Calculated properties

Within DFT (r2SCAN), GaLiSi2N4 (space group I-4) is found to have a density of 3.99 g/cm³, an energy above competing phases of 26 meV/atom and a cohesive energy of 5.24 eV/atom.
Within r²SCAN+rVV10, CdZnCl4 (space group C2/m) is found to have a density of 3.59 g/cm³, an energy above competing phases of 29 meV/atom and a cohesive energy of 2.77 eV/atom.
SnCsF3 (space group R-3) was studied in rev-vdW-DF2, where its density equals 3.84 g/cm³ and its energy above competing phases equals 80 meV/atom.
Within r²SCAN+U, CsMnO2 (space group I-42d) is found to have a density of 4.82 g/cm³, an energy above competing phases of 120 meV/atom and a states at Fermi level of 0.32 per eV per atom.
Within r²SCAN+rVV10, MnPSe3 (space group R-3) is found to have a density of 4.57 g/cm³, an energy above competing phases of -61 meV/atom and a cohesive energy of 3.52 eV/atom.
Experiment gives NaBH4 (Fm-3m) a density of 1.1 g/cm³. Within DFT (PBE), NaBH4 (space group P63mc) is found to have a density of 1.10 g/cm³, an energy above competing phases of 32 meV/atom and a cohesive energy of 3.03 eV/atom.
K3NiO6 (space group P-1) was studied in DFT (r2SCAN), where its density equals 2.60 g/cm³, its energy above competing phases equals 32 meV/atom and its cohesive energy equals 3.50 eV/atom.
CrK2Se2 (space group Immm) was studied in DFT (PBE), where its density equals 3.31 g/cm³, its energy above competing phases equals 77 meV/atom and its cohesive energy equals 3.04 eV/atom.
Within r²SCAN+U, Ta4Cr2O13 (space group C2/m) is found to have a density of 6.95 g/cm³ and an energy above competing phases of 22 meV/atom.
Measurements on CdRbF3 (perovskite (cubic), Pm-3m) find a density of 4.971 g/cm³ (298 K, X-ray). Within r²SCAN+rVV10, CdRbF3 (space group P4/mbm) is found to have a density of 5.02 g/cm³, an energy above competing phases of -14 meV/atom and a cohesive energy of 3.68 eV/atom.
GaWV4C4 (space group P-6m2) was studied in DFT (r2SCAN), where its density equals 8.05 g/cm³, its energy above competing phases equals 6 meV/atom, its cohesive energy equals 6.51 eV/atom and its states at Fermi level equals 0.33 per eV per atom.
When AgTlSe (TiNiSi type, Pnma) is measured, the density is 8.93 g/cm³ (X-ray diffraction). AgTlSe (space group P4/nmm) was studied in r²SCAN+rVV10, where its density equals 8.67 g/cm³, its energy above competing phases equals 5 meV/atom and its cohesive energy equals 3.04 eV/atom.
Nb5Co9Ga3Ge2 (space group P-4) was studied in DFT (r2SCAN), where its density equals 8.85 g/cm³, its energy above competing phases equals 67 meV/atom, its cohesive energy equals 5.10 eV/atom and its states at Fermi level equals 0.13 per eV per atom.
CrV2Si3B3 (space group Cmcm) was studied in DFT (PBE), where its density equals 5.02 g/cm³, its energy above competing phases equals 15 meV/atom, its cohesive energy equals 5.82 eV/atom and its states at Fermi level equals 0.34 per eV per atom.
Ni7O8 (space group Fm-3m) was studied in DFT (r2SCAN), where its density equals 6.36 g/cm³ and its cohesive energy equals 4.84 eV/atom.
Within DFT (r2SCAN), ULi4K2O6 (space group P-3m1) is found to have a density of 4.14 g/cm³, an energy above competing phases of 155 meV/atom and a cohesive energy of 4.66 eV/atom.
CsBi2CuSe4 (space group Cmc21) was studied in DFT (PBE), where its density equals 6.25 g/cm³, its energy above competing phases equals 28 meV/atom and its cohesive energy equals 3.01 eV/atom.
Within r²SCAN+rVV10, MoLa2N4 (space group P21) is found to have a density of 6.03 g/cm³ and an energy above competing phases of 116 meV/atom.
Within DFT (r2SCAN), CuMo2Cl7 (space group P-1) is found to have a density of 3.60 g/cm³, an energy above competing phases of 22 meV/atom and a cohesive energy of 3.49 eV/atom.
Within DFT (r2SCAN), Sn4AuRb5 (space group Cm) is found to have a density of 3.79 g/cm³ and a cohesive energy of 2.34 eV/atom.
Within DFT (r2SCAN), NpCm2Si2 (space group P4/mbm) is found to have a density of 10.74 g/cm³, a cohesive energy of 4.82 eV/atom and a states at Fermi level of 0.55 per eV per atom.
Hf5Sc2O13 (space group P1) was studied in DFT (r2SCAN), where its density equals 8.77 g/cm³ and its cohesive energy equals 7.62 eV/atom.
Within r²SCAN+U+rVV10, Rb3Mn2Br7 (space group P63) is found to have a density of 3.66 g/cm³ and an energy above competing phases of 23 meV/atom.
η-carbide Ni6Mo6C was studied in DFT (r2SCAN), where its density equals 9.84 g/cm³, its energy above competing phases equals -3 meV/atom, its cohesive energy equals 5.41 eV/atom and its states at Fermi level equals 0.97 per eV per atom.